Task: estimate the HSE06+BSE result for β-cristobalite-type GeO₂ [I-42d, #122].
Answer: electron–hole binding energy of the lowest direct excitonic state 1.165 eV, E_opt (first bright exciton) 4.849 eV and n at 589 nm including e–h interaction 1.699
When GeO2 (amorphous) is measured, the refractive index is 1.6 (glass).

Task: estimate the HSE06+BSE result for Cl₂HK₃ [P-3m1, #164] (uniaxially strained by -0.75% along [11-20]).
Answer: electron–hole binding energy of the lowest direct excitonic state 1.653 eV, E_opt (first bright exciton) 3.636 eV and n at 589 nm including e–h interaction 1.792

Q: What does G0W0+BSE give for Cs₂S₄ScY [P-3m1, #164]?
A: The electron–hole binding energy of the lowest direct excitonic state is 0.727 eV, the E_opt (first bright exciton) is 3.458 eV and the n at 589 nm including e–h interaction is 2.332.

Q: What does HSE06+BSE give for ClF₂Rb [C2/m, #12] (using the CsClF₂ cell parameters)?
A: The electron–hole binding energy of the lowest direct excitonic state is 5.172 eV.

Q: What does G0W0+BSE give for CsHO [Cmc2₁, #36] ((001)-plane biaxial strain: -3%)?
A: The electron–hole binding energy of the lowest direct excitonic state is 0.693 eV and the n at 589 nm including e–h interaction is 1.789.

Q: What does HSE06+BSE give for CaF₆Ti [Fm-3m, #225]?
A: The electron–hole binding energy of the lowest direct excitonic state is 3.772 eV, the E_opt (first bright exciton) is 4.556 eV and the n at 589 nm including e–h interaction is 1.521.

Task: estimate the HSE06+BSE result for ClFNa [I4/mmm, #139].
Answer: electron–hole binding energy of the lowest direct excitonic state 2.845 eV

Task: estimate the HSE06+BSE result for HfO₈Si₃ [C2/m, #12].
Answer: electron–hole binding energy of the lowest direct excitonic state 0.651 eV and n at 589 nm including e–h interaction 1.909

Q: What does HSE06+BSE give for InPS2Se2 [C2]?
A: The electron–hole binding energy of the lowest direct excitonic state is 0.371 eV and the n at 589 nm including e–h interaction is 2.764.

Q: What does HSE06+BSE give for GaInO₈V₂ [C2/m, #12]?
A: The electron–hole binding energy of the lowest direct excitonic state is 1.093 eV, the E_opt (first bright exciton) is 3.758 eV and the n at 589 nm including e–h interaction is 2.125.

Task: estimate the HSE06+BSE result for LiNbO3-type ZnTiO3 [R3c].
Answer: electron–hole binding energy of the lowest direct excitonic state 0.483 eV, E_opt (first bright exciton) 4.245 eV and n at 589 nm including e–h interaction 2.445

Q: What does HSE06+BSE give for AsCsF₆Rb₂ [R3, #146]?
A: The electron–hole binding energy of the lowest direct excitonic state is 1.866 eV, the E_opt (first bright exciton) is 4.337 eV and the n at 589 nm including e–h interaction is 1.638.